Simulation summary

At the r²SCAN+rVV10 level, B-doped rocksalt AlN with 20.8% of the cation sites substituted (stress-free, one quasi-random Al38B10N48 cell) (remark: not checked against measurements) shows an a lattice parameter of 4.051 Å. At the r²SCAN+rVV10 level, Be-doped rocksalt AlN with 6.25% cation substitution and charge-compensating vacancies on 2.08% of the nitrogen sites (stress-free, one quasi-random Al45Be3N47 cell) (remark: not checked against measurements) shows an a lattice parameter of 4.029 Å.